Simulation summary

Ti4GaC2 [Cmcm], neutral Ga-on-C antisite, 42-atom cell, from the pure elements
functional: DFT (PBEsol)
formation energy: 3.69 eV

ScCu9In2 [C2/m, #12], neutral Cu monovacancy (V_Cu) (site 1 of 3), 36-atom host supercell, chemical potentials taken from the elemental phases
functional: r2SCAN meta-GGA
formation energy: 0.43 eV